DFT results

chromium thorium nitride CrThN2 (space group P4/mmm) / DFT (r2SCAN) / distance between the nearest chromium and nitrogen atoms: 1.97 Å / distance between the nearest thorium and nitrogen atoms: 2.60 Å
C17H16N2 (space group I4_1) / r²SCAN+rVV10 / distance between the nearest carbon and hydrogen atoms: 1.08 Å / distance between the nearest carbon and nitrogen atoms: 1.29 Å / C–C nearest-neighbor distance: 1.39 Å
KDySe2 (space group R-3m) / r²SCAN+rVV10 / distance between the nearest dysprosium and selenium atoms: 2.87 Å / distance between the nearest potassium and selenium atoms: 3.27 Å
magnesium manganese oxide Mg3MnO4 (space group Cmmm) / r²SCAN+U / distance between the nearest magnesium and oxygen atoms: 2.09 Å / distance between the nearest manganese and oxygen atoms: 2.18 Å
strontium magnesium iridium oxide Sr2MgIrO6 (space group I4/m) / DFT (r2SCAN) / distance between the nearest iridium and oxygen atoms: 1.92 Å / distance between the nearest magnesium and oxygen atoms: 2.04 Å / distance between the nearest strontium and oxygen atoms: 2.61 Å
RbGeB3O7 (space group Pna2_1) / DFT (r2SCAN) / distance between the nearest boron and oxygen atoms: 1.35 Å / distance between the nearest germanium and oxygen atoms: 1.73 Å / distance between the nearest rubidium and oxygen atoms: 2.87 Å
lanthanum palladium copper germanide La2PdCuGe4 (space group Amm2) / DFT (r2SCAN) / distance between the nearest copper and germanium atoms: 2.39 Å / distance between the nearest palladium and germanium atoms: 2.48 Å / distance between the nearest lanthanum and germanium atoms: 3.22 Å
silver hafnium fluoride AgHfF6 (space group Fm-3m) / DFT (r2SCAN) / distance between the nearest hafnium and fluorine atoms: 2.00 Å / distance between the nearest silver and fluorine atoms: 2.20 Å
Sc4Mo2Si3C3 (space group C2/c) / DFT (r2SCAN) / distance between the nearest molybdenum and carbon atoms: 2.08 Å / distance between the nearest scandium and carbon atoms: 2.27 Å / Si–Si nearest-neighbor distance: 2.48 Å
HfCo6Ga5 intermetallic (space group Cmmm) / DFT (r2SCAN) / distance between the nearest cobalt and gallium atoms: 2.47 Å / distance between the nearest hafnium and cobalt atoms: 2.57 Å
lead indium aluminum sulfide Pb2InAlS5 (space group Cmc2_1) / DFT (r2SCAN) / distance between the nearest aluminum and sulfur atoms: 2.21 Å / distance between the nearest indium and sulfur atoms: 2.58 Å / distance between the nearest lead and sulfur atoms: 2.79 Å
KSO2Br (space group Pmmn) / r²SCAN+rVV10 / distance between the nearest sulfur and oxygen atoms: 1.47 Å / distance between the nearest sulfur and bromine atoms: 2.84 Å / distance between the nearest potassium and oxygen atoms: 2.85 Å
cesium sodium magnesium telluride CsNaMgTe2 (space group C2/m) / r²SCAN+rVV10 / distance between the nearest magnesium and tellurium atoms: 2.78 Å / distance between the nearest sodium and tellurium atoms: 2.98 Å / distance between the nearest cesium and tellurium atoms: 3.85 Å
ordered Cs0.5Na0.5GaH4 (space group R-3) / DFT (r2SCAN) / distance between the nearest gallium and hydrogen atoms: 1.58 Å / distance between the nearest sodium and hydrogen atoms: 2.32 Å / distance between the nearest cesium and hydrogen atoms: 3.13 Å
CrSbO4 (space group Cmmm) / r²SCAN+U / distance between the nearest antimony and oxygen atoms: 1.95 Å / distance between the nearest chromium and oxygen atoms: 1.98 Å
MoRhPt4 intermetallic (space group C2/m) / DFT (r2SCAN) / Pt–Pt nearest-neighbor distance: 2.70 Å / distance between the nearest molybdenum and rhodium atoms: 2.75 Å / distance between the nearest rhodium and platinum atoms: 2.75 Å